With MACE-MPA-0 (machine-learned potential), we obtain for Sc3C2 (space group P-3m1) (at 10 GPa) (remark: doubtful: it relaxed to a cell whose proportions differ from the given one's by over 8%; without LO-TO splitting) a highest zone-center phonon frequency of 566 cm⁻¹.
With SevenNet-0 (machine-learned potential), we obtain for BCTi2 (space group P-3m1) (remark: without LO-TO splitting) a highest zone-center phonon frequency of 696 cm⁻¹.
Calculations on Pb2SSe2Zn (space group Imm2) with MACE-MPA-0 (machine-learned potential) (remark: without LO-TO splitting) yield a highest zone-center phonon frequency of 271 cm⁻¹.
With DFT (PBEsol), we obtain for Ag2BaGaSn (space group Imm2) (remark: without LO-TO splitting) a highest zone-center phonon frequency of 184 cm⁻¹.
With PET-OMat-S (machine-learned potential), we obtain for Cd2GaLiS4 (space group I-42m) (+3% equibiaxial strain in (001), other strain components zero) (remark: without LO-TO splitting) a highest zone-center phonon frequency of 300 cm⁻¹.
Calculations on CuGa2Ni2RuTa2 (space group C222) with DFT (PBEsol) (remark: without LO-TO splitting) yield a highest zone-center phonon frequency of 250 cm⁻¹.
Calculations on NiPdTe4 (space group P2/m) with r2SCAN+D3(BJ) (remark: without LO-TO splitting) yield a highest zone-center phonon frequency of 220 cm⁻¹.
Calculations on SnF4 (space group I-43m) (at 6 GPa) with HSE06+D3 (remark: without LO-TO splitting) yield a highest zone-center phonon frequency of 619 cm⁻¹.